{"formula": "monoclinic Pd3PtGe4", "sg": "Pm, No. 6", "xc": "DFT-PBEsol", "mass per unit volume [g/cm³]": 10.50, "avg. NN distance r_NN [Å]": 2.484, "a-axis length [Å]": 5.720, "b-axis length [Å]": 3.610, "cell length c [Å]": 6.167, "lattice angle β of the conventional cell [degrees]": 90.03}
{"formula": "monoclinic Ga5AlP3As3", "sg": "Pm, No. 6", "xc": "DFT-PBE", "remark": "doubtful: it includes the strain energy of another functional's geometry", "heat of formation [eV atom⁻¹]": -0.4}